Simulation summary

- yttrium oxytelluride in I4/mmm, +2% isotropic strain within the (110) plane: PBEsol lowest zone-center optical phonon frequency (negative if imaginary) 52.46 cm-1, mean electronic dielectric constant ε∞ 7.187, directionally averaged long-wavelength refractive index 2.681
- Si4H8N2S2 in C2/c: rVV10 lowest zone-center optical phonon frequency (negative if imaginary) 29.47 cm-1